DFT results

When the initial uptake of tetrakis(dimethylamido)hafnium after the inhibitor bis(dimethylamino)dimethylsilane (100 Pa; a full layer wherever it stays) on TiN(111) with a monolayer of O occupying the next N sites and an H:O ratio of 1:3 in that layer, versus amorphous HfO$_2$ with 6.7 OH per nm² (partial pressure of the precursor: 10 Pa) is calculated with transition-state theory on r2SCAN+rVV10 (no better than guessing on published processes) (remark: this method missed its lab check on sticking probabilities; first steps on ideal surfaces, not a film's selectivity; one patch of a glass that a learned potential made; the limits are for a further step that takes 1 s or no time; this approach missed its lab check on selectivity; uptake on HfO2 is rough; uptake on oxidised TiN is rough), the lower end of the estimated range of log10 of the oxidised TiN versus HfO$_2$ uptake-rate ratio at 150 °C is 10.1, the lower end of the estimated range of log10 of the oxidised TiN versus HfO$_2$ uptake-rate ratio at 250 °C is 10.3, the lower end of the estimated range of log10 of the oxidised TiN versus HfO$_2$ uptake-rate ratio at 350 °C is 10.5, the upper limit of lg(R_TiN,ox/R_HfO$_2$) at T = 150 °C is 15.3, the upper limit of lg(R_TiN,ox/R_HfO$_2$) at T = 250 °C is 14.6 and the upper limit of lg(R_TiN,ox/R_HfO$_2$) at T = 350 °C is 14.1.